Computed values

Q: What does rev-vdW-DF2//r²SCAN+rVV10 give for the etch step (*Ge)(*GeH)(*Si)Si(OH) + H2O(g) → (*Ge)(*Si)Si(OH)2 + *GeH2 (H2O breaking the Si-Ge dimer bond) on Si0.5Ge0.5(100) with each Si–Ge dimer capped by OH at Si and H at Ge, alternating sides along the row (Si site with initial bond lengths Si–O 1.66 Å, Si–Si 2.36 Å, Si–Ge 2.40 and 2.46 Å, cleavage of the 2.46 Å bond, 1.22 nm² surface cell) (remark: not checked against measurements; one random arrangement of the alloy)?
A: The initial-state adsorption energy Ead (negative for binding) is -0.63 eV, the E(product) − E(separated reactants) is -0.89 eV and the net energy change from non-interacting reactants to product at the preferred site among those tested is -0.95 eV.

Task: estimate the RPBE//r²SCAN+rVV10 result for the etch step (*Si)2SiCl2 + Cl2(g) → (*Si)SiCl3 + *SiCl (Cl2 breaking the Si-Si back bond; once the site has reacted with 1 HCl) on mono-H-terminated Si(111), one H per top-layer Si (1.15 nm² supercell) (remark: not checked against measurements).
Answer: binding energy of the reactant on the surface before reaction (negative if bound) 0.17 eV and energy change of reaction from isolated reactants to product, best site found -1.18 eV

Q: What does rev-vdW-DF2//r²SCAN+rVV10 give for the ligand transfer F* + AlCl(CH3)2 → Cl* + AlF(CH3)2, which hands Cl to a top La atom (originally bonded to 9 F) on LaF3 (0001) surface (1.33 nm² supercell) (remark: not checked against measurements)?
A: The binding energy of the reactant on the surface before reaction (negative if bound) is -1.62 eV, the ΔE_rxn (separated reactants → separated products) is -0.35 eV, the energy of reaction from the isolated reactants to the adsorbed products, without desorption is -2.15 eV and the E_des(product) is 1.81 eV.

Q: What does rev-vdW-DF2//r²SCAN+rVV10 give for the reaction N-H* + SiMe3(NMe2) → N-SiMe3* + HNMe2 (first ligand exchange) on NH2/NH-terminated β-Si3N4(0001) (6.0 NH2 nm⁻², 6.0 NH nm⁻²) (1.50 nm² supercell) (remark: not checked against measurements)?
A: The pre-reaction adsorption energy, negative when bound is -0.46 eV, the ΔE_rxn from the separated reactants to the separated products is -0.32 eV, the energy of reaction from isolated reactants to adsorbed products, before any product desorbs is -0.62 eV and the energy required to desorb the gaseous product is 0.30 eV.